First-principles data

HSE06 run on LiMnPO4 (space group Pnma) finished: E_form = -2.40 eV atom⁻¹
r2SCAN+rVV10 run on Li2BeC (space group P63/mmc) finished: E_form = -0.03 eV atom⁻¹
HSE06 run on MnTcO3 (space group Pnma) finished: computed bandgap = 2.08 eV
HSE06 run on Pb3Te2Br2 (space group R-3m) finished: computed minimum direct energy gap = 1.74 eV
r2SCAN run on AgPdF3 (space group Pnma) finished: E_form = -1.33 eV atom⁻¹
PBEsol+DMFT at 600 K, paramagnetic run on AcCoO3 (space group Imma), double counting: following, kelvin: 600 finished: Eg (DMFT, paramagnetic) = 0.0 eV, largest long-time local moment (z component, paramagnetic DMFT) = 2.3 μB, maximum instantaneous local moment along a single axis (DMFT) = 2.59 μB
r2SCAN run on Cr2BeB2 (space group P4/mbm) finished: E_form = -0.36 eV atom⁻¹
r2SCAN+U run on Mn7O12 (space group P-1) finished: D_calc = 4.64 g/cm3, energy relative to competing phases = 16 meV per atom